1. GaN(0001), with OH on three in four of the top Ga atoms and H2O on the rest, reaction O-H* + MoF6 → O-MoF5* + HF, 1.05 nm² cell: r2SCAN+rVV10 (remark: the polar slab has an unscreened field; the slab has a lower form) product-state length of the newly formed Mo–O bond 1.78 Å